According to r²SCAN, Mn at the Rh/TiN coincidence phase boundary with (111) planes facing each other and N-terminated TiN (lowest-energy site, one solute atom per 1.00 nm², 16:13 surface unit cell match, twist angle 13.9°, TiN strain -0.4% and -0.4%) (remark: an idealized interface, with no sites tried inside the TiN) has a smallest Mn-N spacing around the Mn solute of 2.13 Å, a smallest Mn-Rh spacing around the Mn solute of 2.61 Å, a Bader charge of the Mn solute of 1.07 e, a Hirshfeld spin moment of the Mn solute of 3.83 μ_B and a volume of the Voronoi polyhedron around the Mn solute of 12.8 Å^3.